First-principles data

initially adsorbate-free β-Si₃N₄(0001) surface in a rearranged configuration, carrying adsorbed Cl at 5.3/nm², reaction Cl(g) → Cl(surface), 1.50 nm² cell / HSE06//r²SCAN+rVV10 (remark: not checked against measurements; a rebuilt layer, which a real surface needn't reach; its edge-sharing tetrahedra may be unusually reactive) / coverage-averaged reaction energy, 0 → this coverage -3.44 eV
Ge(110), with one H on each top Ge atom, after adsorbing 0.7 O per nm², reaction 1/2 O2(g) → O(surface), 1.36 nm² cell / HSE06//r²SCAN+rVV10 (remark: r2SCAN+rVV10 missed its lab check on metals) / coverage-averaged reaction energy, 0 → this coverage -2.46 eV
GaN(101̄0) with one NH₂ on each top Ga and one H on each top N, after adsorption of 2.0 HCl per nm², reaction HCl(g) → HCl(surface, split or whole), 0.99 nm² cell / RPBE//r²SCAN+rVV10 (remark: not checked against measurements) / coverage-averaged reaction energy, 0 → this coverage -1.11 eV / interval-averaged reaction energy (coverage from 1.0/nm² to the current coverage) -1.21 eV
initially bare 4H-SiC(112̄0) after adsorption of 7.5 HBr per nm², reaction HBr(g) → HBr(surface, split or whole), 1.07 nm² cell / HSE06//r²SCAN+rVV10 (remark: r2SCAN+rVV10 missed its lab check on metals) / coverage-averaged reaction energy, 0 → this coverage -3.04 eV / interval-averaged reaction energy (coverage from 3.7/nm² to the current coverage) -2.80 eV
F-covered ZrN(100) at a coverage of 4.8 F atoms/nm², starting from the clean surface, reaction HF(g) → F(surface) + 1/2 H2(g), 0.84 nm² cell / RPBE//r²SCAN+rVV10 (remark: not checked against measurements) / coverage-averaged reaction energy, 0 → this coverage -1.92 eV
N/W(110) with 1.2 N atoms nm⁻² adsorbed on the originally clean surface, reaction N(g) → N(surface), 0.85 nm² cell / rev-vdW-DF2//r²SCAN+rVV10 (remark: r2SCAN+rVV10 missed its lab check) / coverage-averaged reaction energy, 0 → this coverage -7.10 eV
S/Rh(100) with 13.9 S atoms nm⁻² adsorbed on the originally clean surface, reaction H2S(g) → S(surface) + H2(g), 1.15 nm² cell / r²SCAN+rVV10 (remark: this method missed its lab check; a rebuilt layer, which a real surface needn't reach; its electronic state is in doubt; r2SCAN+rVV10's magnetism here may be an artefact) / coverage-averaged reaction energy, 0 → this coverage -1.66 eV
fluorinated bixbyite Y2O3(111), with 3.1 bridging F per nm², after adsorbing 3.1 HF per nm², reaction HF(g) → HF(surface, split or whole), 1.94 nm² cell / r²SCAN+rVV10 (remark: not checked against measurements; a rebuilt layer, which a real surface needn't reach) / coverage-averaged reaction energy, 0 → this coverage -2.47 eV / interval-averaged reaction energy (coverage from 2.1/nm² to the current coverage) -2.43 eV
initially bare rutile GeO2(110), after replacing 0.9 O per nm² by 2 Br each, reaction O(surface) + 2 HBr(g) → 2 Br(surface) + H2O(g), 1.07 nm² cell / r²SCAN+rVV10 (remark: not checked against measurements; sensitive to the slab's thickness) / coverage-averaged reaction energy, 0 → this coverage -1.32 eV
F/Ir(100) with 3.4 F atoms nm⁻² adsorbed on the originally clean surface, reaction F(g) → F(surface), 1.18 nm² cell / RPBE//r²SCAN+rVV10 (remark: r2SCAN+rVV10 missed its lab check) / coverage-averaged reaction energy, 0 → this coverage -3.36 eV
clean Si₀.₅Ge₀.₅(100)-p(2×2) with asymmetric dimers after uptake of 4.9 Cl/nm², reaction HCl(g) → Cl(surface) + 1/2 H2(g), 1.23 nm² cell / HSE06//r²SCAN+rVV10 (remark: r2SCAN+rVV10 missed its lab check on metals; one random arrangement of the alloy) / coverage-averaged reaction energy, 0 → this coverage -1.38 eV
Si(111)(2×2) + 3.9 F/nm², adsorbed on the bare adatom–rest-atom surface, reaction HF(g) → F(surface) + 1/2 H2(g), 1.53 nm² cell / HSE06//r²SCAN+rVV10 (remark: r2SCAN+rVV10 missed its lab check on metals) / coverage-averaged reaction energy, 0 → this coverage -1.91 eV
H/Au(100) with 5.9 H atoms nm⁻² adsorbed on the originally clean surface, reaction H(g) → H(surface), 1.34 nm² cell / RPBE//r²SCAN+rVV10 (remark: r2SCAN+rVV10 missed its lab check) / coverage-averaged reaction energy, 0 → this coverage -2.06 eV
HF-modified α-Al₂O₃(11̄02) (8.2 molecules/nm² adsorbed on the bare surface), reaction HF(g) → HF(surface, split or whole), 1.22 nm² cell / r²SCAN+rVV10 (remark: not checked against measurements) / coverage-averaged reaction energy, 0 → this coverage -2.24 eV / interval-averaged reaction energy (coverage from 6.6/nm² to the current coverage) -2.23 eV